r²SCAN run on Cu2 Ni1 O4 Sn1 (P2/m, monoclinic), (111̄) slab finished: ionization potential = 4.88 eV